Computed values

| compound | space group | method | formation energy [eV/atom] |
|---|---|---|---|
| tetragonal MgNbPt₂ | P4/mmm, no. 123 | optB88-vdW | -0.80 |